alumotantite (TaAlO4), (010) surface plane, t_film = 11.3 Å by PBE → electron affinity (EA) 3.7 eV
KO3Cl (100) (Pnma, no. 62), t_film = 20.7 Å by PBEsol → electron affinity (EA) 1.2 eV
cadmoselite (CdSe), (10-10) surface plane, t_film = 11.2 Å by rSCAN → electron affinity (EA) 4.4 eV; vs experiment: CdSe (wurtzite, P63mc): electron affinity 4.95 eV (300 K)
GaAl2As3 (P3m1), (11-20) surface, 6.0 Å film by r2SCAN+D4 → electron affinity (EA) 5.0 eV
Bi2Te3 (R-3m, no. 166), free-standing 2D crystal, 3-layer by PBE+D3(BJ) → electron affinity (EA) 4.5 eV; vs experiment: Bi2Te3 (R-3m): electron affinity 5.2 eV
Ga2PbGeTe2 (C2/m, no. 12), free-standing 2D crystal, 2-layer by r2SCAN+D3(BJ) → electron affinity (EA) 4.5 eV
BiSbSe2Te (R-3m, no. 166), free-standing 2D crystal, 3-layer by PBEsol+D3 → electron affinity (EA) 4.9 eV
InAgI4 (P2/m, no. 10), free-standing 2D crystal, layer number N = 1 by r2SCAN → electron affinity (EA) 4.8 eV
YSc4N5 (100) (C2/m, no. 12), t_film = 9.4 Å by PBE → electron affinity (EA) 3.1 eV
GaInP2 (11-20) (P3m1, no. 156), t_film = 8.0 Å by PBE+D3(BJ) → electron affinity (EA) 3.7 eV
Sn2SiGeSe8, free-standing 2D crystal by LDA → electron affinity (EA) 5.9 eV
GaSb, (110) film, about 11 Å thick, with As for the outermost Sb by PBEsol → electron affinity (EA) 4.3 eV
CsHClF (010) (Ima2, no. 46), t_film = 10.3 Å by PBEsol → electron affinity (EA) 1.6 eV
LuTlAsCl (R3m), sheet, 2 layers by PBEsol+D3(BJ) (remark: doubtful) → electron affinity (EA) 4.1 eV
Ge2SSe (P21/m, no. 11), free-standing 2D crystal, layer number N = 1 by rev-vdW-DF2 → electron affinity (EA) 3.5 eV
ZnHgS2 (10-10) (P63mc, no. 186), t_film = 10.2 Å by r2SCAN → electron affinity (EA) 4.7 eV